Calculated properties

At the r2SCAN level, monoclinic Co<sub>3</sub>Ni<sub>2</sub>Ir<sub>2</sub> (space group C2/m, #12) shows an electronic density of states at the Fermi level N(E<sub>F</sub>) of 0.91 per eV per atom.
According to r2SCAN, monoclinic Bi<sub>4</sub>Ta<sub>3</sub>O<sub>14</sub> (space group C2/c, #15) has an electronic density of states at the Fermi level N(E<sub>F</sub>) of 0.25 per eV per atom.
At the r2SCAN level, tetragonal BaRhZn<sub>2</sub>Ga (space group P4/mmm, #123) shows an electronic density of states at the Fermi level N(E<sub>F</sub>) of 0.47 per eV per atom.
According to r2SCAN, tetragonal Ba<sub>2</sub>Zn<sub>3</sub>InGe<sub>4</sub> (space group P-4m2, #115) has an electronic density of states at the Fermi level N(E<sub>F</sub>) of 0.21 per eV per atom.